First-principles data

NbBe2 (Fd-3m) by r²SCAN -> mean atomic volume 11.6 Å3/atom
monoclinic Li2FeTiO4 (Cm) by r2SCAN+U -> mean atomic volume 9.2 Å3/atom
cubic K2ZrIrO6 (Fm-3m) by r²SCAN -> mean atomic volume 12.9 Å3/atom
trigonal AgBe2C (P-3m1) by r²SCAN -> mean atomic volume 10.0 Å3/atom
Ra2CdAs2 (Pnma) by r2SCAN+rVV10 -> mean atomic volume 35.1 Å3/atom
cubic perovskite RbMgF3 (Pm-3m) by HSE06 -> mean atomic volume 13.6 Å3/atom
triclinic As2NH3I4 (P1) by r2SCAN+D4 -> mean atomic volume 28.3 Å3/atom
ZrTiCo2 (Fm-3m), no spin by r²SCAN -> mean atomic volume 14.3 Å3/atom
cubic LiTlS (P213) by r²SCAN -> mean atomic volume 23.7 Å3/atom
rhombohedral Nb2CN (R3m) by r²SCAN -> mean atomic volume 11.1 Å3/atom
tetragonal VSiAs (P4/nmm) by r²SCAN -> mean atomic volume 14.2 Å3/atom
cubic Cs2TaNbTe6 (Fm-3m) by r²SCAN -> mean atomic volume 34.3 Å3/atom